Simulation summary

r²SCAN run on Ni3GeN in Pm-3m finished: B0 = 201 GPa
r²SCAN run on La2Pd2Bi in P4/mbm finished: B0 = 76 GPa
r²SCAN run on CdIr2S4 in Fd-3m finished: B0 = 120 GPa
r²SCAN+rVV10 run on CsIr2P2 in I4/mmm finished: B0 = 76 GPa
r²SCAN run on LiPa3O8 in P-6 finished: B0 = 168 GPa
r²SCAN run on SrPtTe in P213 finished: B0 = 60 GPa
r²SCAN run on Th2N in P-3m1 finished: B0 = 94 GPa
PBEsol run on AgFe2SnSe6 in P-1 finished: B0 = 97 GPa
r²SCAN run on Heusler Cu2TiIn in Fm-3m finished: B0 = 135 GPa
r²SCAN run on RbZn2VMoO8 in P-1 finished: B0 = 31 GPa
r²SCAN run on CsTi9C6O6 in C2/m finished: B0 = 99 GPa
r²SCAN run on Ca4ZnO5 in I4/m finished: B0 = 125 GPa